Calculated properties

formula; space group; system; method; remark; result
Pd5In2Ge; Pbam; (1 0 0) slab, 8.4 Å film; PET-OMat-S (machine-learned potential); -; surface energy 0.87 J/m²
Ti3Te; P1; -; r²SCAN; -; "lattice constant a 5.354 Å; lattice constant b 7.877 Å; lattice constant c 7.878 Å"
Ti4Fe; I4/m; (1 0 0) slab, 14.1 Å film; GGA-PBEsol; -; density of states within about 0.2 eV of the Fermi level 1.256 states/eV per atom
Mo2CoNi; I4/mmm; -; GGA-PBEsol; -; "elastic constant C12 252.4 GPa; elastic constant C13 203.4 GPa; elastic constant C33 394.4 GPa; elastic constant C44 173.6 GPa; largest spin moment on one atom 0.501 μB; Poisson's ratio (Hill average) 0.305"
Ta4AlSi; I422; (100) surface, 12.4 Å film; r²SCAN; -; work function 3.78 eV
Co2Pd5Ni5; C2/m; neutral Pd on the Ni site (next to 4 Ni and 8 Pd), 36-atom cell; r²SCAN; -; "density of states within about 0.4 eV of the Fermi level 0.958 states/eV per atom; spin polarisation near the Fermi level -71.63 %; net spin moment of the cell 28.17 μB; largest spin moment on one atom 2.100 μB"
ZrTaN3; Pnma; (1 0 0) slab, 11.4 Å film; r2SCAN+D3(BJ)-ATM; -; calculated smallest direct gap 0.603 eV
Ag2HgGeS2Te2; Fmm2; (1 1 0) slab, 6.0 Å film; HSE12; -; calculated band gap 2.41 eV
ZrPtIn5; P4/mmm; Pd atom occupying a Pt lattice site, 1 in 4; mBEEF; -; density of states within about 0.4 eV of the Fermi level 0.428 states/eV per atom
Sb4S3Te3; P2/m; two-dimensional crystal, 2 layers; rVV10; doubtful: the gap is so narrow that the bands may be crossed or inverted; calculated band gap 0.12 eV
rock-salt zirconium mononitride; -; -; SCAN; -; "reflectance at 589 nm 94.57 %; refractive index at 589 nm 0.169; extinction coefficient at 589 nm 3.328; refractive index at 193 nm 2.606; extinction coefficient at 193 nm 1.434"
Ti3Pd2; P4/mmm; (1 0 1) slab, 11.2 Å film; rMS-RPBEl; doubtful: it includes the strain energy of another functional's geometry; surface energy 2.00 J/m²